Calculated properties

Q: What does HSE06 give for Sr2CuRhO5 (strontium copper rhodium oxide) (Cmc2_1, No. 36)?
A: The calculated VBM–CBM gap is 1.34 eV.

Q: What does HSE06 give for NaZnMoO5H (Pnma, No. 62)?
A: The calculated VBM–CBM gap is 4.71 eV.

Task: estimate the HSE06 result for K3B12H12Cl (R-3m, No. 166).
Answer: calculated VBM–CBM gap 6.47 eV

Q: What does HSE06 give for N2H8Se2 (Amm2, No. 38)?
A: The calculated VBM–CBM gap is 1.40 eV.

Q: What does GW (G0W0 from r2SCAN) give for MgZn3Se4 (P-43m)?
A: The calculated VBM–CBM gap is 3.06 eV.

Q: What does HSE06 give for SnVP2O8 (P2_1/m, No. 11)?
A: The calculated VBM–CBM gap is 1.41 eV.

Task: estimate the HSE06 result for intermetallic TiVWAl (F-43m, No. 216).
Answer: calculated VBM–CBM gap 0.00 eV

Q: What does r2SCAN give for Ca2MgRh5Si2 (calcium magnesium rhodium silicide) (P4/mbm, No. 127)?
A: The calculated VBM–CBM gap is 0.00 eV.

Task: estimate the r2SCAN result for intermetallic Eu2Au6Al3 (R-3c, No. 167).
Answer: calculated VBM–CBM gap 0.00 eV

Task: estimate the HSE06 result for PtBaGeO6 (P312, No. 149).
Answer: calculated VBM–CBM gap 0.95 eV

Q: What does HSE06 give for PbAlRuO6 (lead aluminum ruthenium oxide) (P-31c, No. 163)?
A: The calculated VBM–CBM gap is 1.88 eV.

Q: What does r2SCAN give for WAg2O2F4 (Pbcn, No. 60)?
A: The calculated VBM–CBM gap is 2.86 eV.